Fe2 Rh1 Ru1 Si4 Sr2 [C222]; PBEsol; lowest optical-branch frequency at the BZ center (negative for an imaginary mode): 121.5 cm⁻¹
Cd2 O5 Zn3 [R3m]; HSE06; calculated band gap: 1.20 eV [experiment: Cd0.4Zn0.6O (alloy, wurtzite, P63mc): optical gap 2.95 eV (direct, electrodeposited polycrystalline film, optical transmission)]